Formula & Functional & Remark & E$_{ads}$ at the step foot (vs. free atom, negative = bound) [eV] \\
\hline
Pt/Ag(111) (single adatom, B step, triangular microfacet) & DFT-PBEsol & the same calculation in r2SCAN+rVV10 missed its lab check on metal adatoms; the adatom is metastable, as it's lower once it enters or rearranges the surface & -5.292 \\